Calculated properties

CaFeCoGe2 [I-4m2] by DFT (r2SCAN) -> Fe 3d orbital occupancy per atom 6.8, centre of gravity of the occupied Fe 3d states with respect to the Fermi energy -2.79 eV, Co 3d orbital occupancy per atom 7.9, centre of gravity of the occupied Co 3d states with respect to the Fermi energy -2.01 eV, Ge 4s orbital occupancy per atom 1.5, centre of gravity of the occupied Ge 4s states with respect to the Fermi energy -9.19 eV
strontium palladium oxide Sr$_{4}$Pd$_{4}$O$_{11}$ [Pm] by DFT (r2SCAN) -> NN Pd–O separation 1.99 Å, NN Sr–O separation 2.41 Å
lithium iron chloride Li$_{6}$FeCl$_{8}$ [I4/mmm] by GW (G0W0 from HSE06) -> computed E$_{gap}$ 5.36 eV
Sc-Cu compound Sc$_{2}$Cu$_{7}$ [R$\bar{3}$m] by DFT (r2SCAN) -> 450 nm reflectance 46 %, 550 nm reflectance 55 %, 633 nm reflectance 59 %, 650 nm reflectance 61 %